DFT results

a-InGaZnO4 (low density, 5.24 g/cc), O atom (bonded to 1 In, 1 Ga and 1 Zn; 3.98 Å from the defect) at interstitial H (charge +1; as a hydroxyl; nearest metals In at 2.6 Å, In at 2.7 Å, Ga at 3.0 Å, Ga at 3.1 Å and Zn at 3.1 Å)
functional: r²SCAN
remark: such values missed their lab check; a learned potential made the glass; the sign means little, as η is near 1
quadrupole coupling C_Q of ¹⁷O: -4.61 MHz
field-gradient asymmetry η: 0.95